Computed values

Within HSE12s, cubic MgAgP (space group F-43m) is found to have a m<sub>e</sub>* of 0.08 mₑ. A neutral Ti-site vacancy (V<sub>Ti</sub>) in tetragonal TiPd<sub>4</sub> (space group I4/m) (supercell size: 30 atoms) was studied in r2SCAN, where its mean outward NN displacement Δr around the defect equals 0.002 Å and its maximum atomic displacement in the host lattice equals 0.034 Å. Within r2SCAN+SOC, the (010) surface of La8Ag2Al (space group C2/m) (7.7 Å film) (remark: doubtful: the cells may differ in a second way, such as a distortion that only some of them made, so their differences needn't come from the stated change) is found to have a work function φ of 2.95 eV. the cubic BaAgSn (001) surface (space group P2<sub>1</sub>3) (7.3 Å thick film) was studied in HISS, where its computed E<sub>g</sub> (direct) equals 0.662 eV. Br substituting for Te (8-fold site) in Tl4PbTe3 (space group I4/mcm) (1 in 12) was studied in HSE06 (remark: doubtful: it includes the strain energy of another functional's geometry), where its ΔE<sub>sub</sub> equals -0.13 eV. A neutral Bi-on-Se antisite in Bi3Se3O (space group P63/m) (28-atom cell) was studied in r2SCAN+SOC (remark: doubtful), where its electronic density of states near the Fermi level (within about 0.4 eV) equals 0.298 states/eV per atom. The (110) surface of CuPtSb (space group F-43m) (8.6 Å film) was studied in AM05 (remark: doubtful: it includes the strain energy of another functional's geometry), where its surface energy γ equals 1.04 J/m^2. The (001) surface of SrLaCo (space group Cmcm) (3.9 Å film) was studied in HSE06, where its computed bandgap energy equals 0.00 eV. Within HSE06, tetragonal AgBi<sub>3</sub>Te<sub>4</sub> (space group I4/mmm) is found to have a heat of formation of -0.11 eV atom⁻¹. Within PBEsol, trigonal Pb<sub>2</sub>SnSSe<sub>2</sub> (space group P-3m1) is found to have a bulk modulus B of 56 GPa. Within TASK, an Ag-for-Ti substitution (Ag<sub>Ti</sub>) in γ-titanium aluminide (1/16 substitution) is found to have an electronic density of states near the Fermi level (within about 0.4 eV) of 0.701 states/eV per atom. In substituting for Sn in La3Ir2PtSn3 (space group P31m) (1 in 9) was studied in optPBE-vdW, where its electronic density of states near the Fermi level (within about 0.4 eV) equals 0.538 states/eV per atom. Within rVV10, a Cl-for-Se substitution (Cl<sub>Se</sub>) (site 1 of 5) in trigonal Pt<sub>4</sub>SSe<sub>5</sub>Te<sub>2</sub> (space group P3m1) (1/15 substitution) is found to have a ΔE<sub>sub</sub> of 0.04 eV. A Hg-for-In substitution (Hg<sub>In</sub>) in delafossite silver indium oxide (1/7 substitution) was studied in PBEsol, where its highest spin moment of any atom equals 0.057 μB. Within r2SCAN, the tetragonal chromium monoboride (100) surface (space group I4<sub>1</sub>/amd) (5.8 Å thick film) (remark: doubtful) is found to have an electronic density of states near the Fermi level (within about 0.2 eV) of 0.578 states/eV per atom, a DOS spin polarization near E<sub>F</sub> of 15.12 % and a highest spin moment of any atom of 2.934 μB. Within HSE06, a Sn-for-Al substitution (Sn<sub>Al</sub>) (site 1 of 3) in orthorhombic FeAl<sub>6</sub> (space group Cmcm) (1/24 substitution) is found to have an electronic density of states near the Fermi level (within about 0.4 eV) of 0.251 states/eV per atom. Within PBEsol, a nanosheet of monoclinic WMoO<sub>6</sub> (space group Pm) (layer number N = 1) (remark: doubtful: it includes the strain energy of another functional's geometry) is found to have a heat of formation of -2.02 eV atom⁻¹. the tetragonal CrTiZrN<sub>3</sub> (110) surface (space group I4mm) (8.7 Å thick film) was studied in r2SCAN+rVV10, where its magnetization M equals 0.46 Bohr magnetons per atom. Within PBEsol, monoclinic Li<sub>4</sub>Sr<sub>4</sub>AsP<sub>3</sub> (space group Pm) is found to have a heat of formation of -1.01 eV atom⁻¹. Within SevenNet-0+D3(BJ) (machine-learned potential), Zn4CdS4Se (space group I-4) is found to have a C44 of 34.72 GPa, a max. Γ phonon freq. (computed cell) of 290.9 1/cm, a ΔH<sub>mix</sub> relative to Cd<sub>5</sub>S<sub>4</sub>Se (I-4) and Zn<sub>5</sub>S<sub>4</sub>Se (I-4) of 5.119 meV per atom, a Poisson's ratio (Hill) of 0.343, a longitudinal sound velocity v<sub>l</sub> (polycrystalline) of 4.750 km/s and a polycrystalline shear wave velocity of 2.321 km/s. Within HSEsol, the (110) surface of BaSrAgBi (space group F-43m) (5.7 Å film) (remark: doubtful) is found to have a computed E<sub>g</sub> (direct) of 0.836 eV. Within r2SCAN, the neutral La self-interstitial (La<sub>i</sub>) in orthorhombic SrLaAg<sub>10</sub> (space group Pmmm) (24-atom supercell, referenced to the pure elements) is found to have a ΔE<sub>f</sub> of 1.46 eV. Within r2SCAN, Hf3Nb3CoSb2 (space group P-62m) is found to have a bulk modulus B of 155 GPa. Within r2SCAN, Sb substituting for Mg in wurtzite MgSe (space group P63mc) (1 in 24) is found to have a total spin moment per cell of 1 μB and a highest spin moment of any atom of 0.400 μB.